According to r2SCAN, Ba₂Mg₆Ag₃ [P6̄2m] has an EFG V_zz (Ba) of 1.50 ×10²¹ V/m², a quadrupole asymmetry parameter for barium of 0.00, a magnitude of the Ba quadrupole coupling constant of 8.55 MHz, a highest nuclear quadrupole resonance frequency of barium of 4.28 MHz, an EFG V_zz (Ag) of 5.06 ×10²¹ V/m² and a quadrupole asymmetry parameter for silver of 0.90.
At the r2SCAN level, SrPt₂B [P6₂22] shows an EFG V_zz (Sr) of -2.08 ×10²¹ V/m², a quadrupole asymmetry parameter for strontium of 0.48, a magnitude of the Sr quadrupole coupling constant of 15.3 MHz, a highest nuclear quadrupole resonance frequency of strontium of 2.51 MHz, an EFG V_zz (B) of -1.07 ×10²¹ V/m² and a quadrupole asymmetry parameter for boron of 0.62.
According to r2SCAN, Cs2UB2O7 [C2/c] has an EFG V_zz (B) of 2.95 ×10²¹ V/m², a quadrupole asymmetry parameter for boron of 0.34, a magnitude of the B quadrupole coupling constant of 2.89 MHz and a highest nuclear quadrupole resonance frequency of boron of 1.47 MHz.
According to r2SCAN, Ti5FeRh6 [Immm] has an EFG V_zz (Fe) of 2.75 ×10²¹ V/m² and a quadrupole asymmetry parameter for iron of 0.01.
At the r2SCAN level, Mg5Ag2In4 [Pbam] shows an EFG V_zz (Ag) of -3.18 ×10²¹ V/m² and a quadrupole asymmetry parameter for silver of 0.60.
According to r2SCAN, La₃Ni₂Si₂ [Immm] has an EFG V_zz (Ni) of -5.48 ×10²¹ V/m², a quadrupole asymmetry parameter for nickel of 0.43, a magnitude of the Ni quadrupole coupling constant of 21.5 MHz, a highest nuclear quadrupole resonance frequency of nickel of 11.1 MHz, an EFG V_zz (Si) of -0.90 ×10²¹ V/m² and a quadrupole asymmetry parameter for silicon of 0.86.
According to r2SCAN, Ti2CuSb3 [P-4m2] has an EFG V_zz (Ti) of -0.65 ×10²¹ V/m², a quadrupole asymmetry parameter for titanium of 0.63, a magnitude of the Ti quadrupole coupling constant of 3.86 MHz, a highest nuclear quadrupole resonance frequency of titanium of 0.793 MHz, an EFG V_zz (Cu) of 1.92 ×10²¹ V/m² and a quadrupole asymmetry parameter for copper of 0.00.
According to r2SCAN, TaRhAl₂ [P4/mmm] has an EFG V_zz (Al) of -1.16 ×10²¹ V/m², a quadrupole asymmetry parameter for aluminum of 0.00, a magnitude of the Al quadrupole coupling constant of 4.11 MHz and a highest nuclear quadrupole resonance frequency of aluminum of 1.23 MHz.